DFT results

[PBEsol] BeK₂SiTeSe₃ [P1, no. 1]: density ρ = 3.663 g/cm3, avg. NN distance rNN = 2.512 Å, lattice parameter along the a axis = 6.484 Å, cell parameter along the b axis = 6.525 Å, unit cell dimension c = 6.694 Å, K-site bond length averaged over the 4 nearest neighbours = 3.289 Å
[PBEsol] TbPd4Au [F-43m]: density ρ = 12.81 g/cm3, avg. NN distance rNN = 2.761 Å, lattice parameter along the a axis = 7.400 Å, Pd-site bond length averaged over the 6 nearest neighbours = 2.616 Å
[PBEsol] Mo₄Co₄SiGe₃ [P4̄3m, no. 215]: density ρ = 8.398 g/cm3, avg. NN distance rNN = 2.389 Å, lattice parameter along the a axis = 5.552 Å, Mo-site bond length averaged over the 4 nearest neighbours = 2.404 Å
[PBEsol] Sc₆GeTe₃Se₂ [C2/m, no. 12]: density ρ = 5.523 g/cm3, avg. NN distance rNN = 2.722 Å, lattice parameter along the a axis = 6.818 Å, cell parameter along the b axis = 11.80 Å, unit cell dimension c = 6.978 Å, angle β between the conventional lattice vectors a and c = 109.0 degrees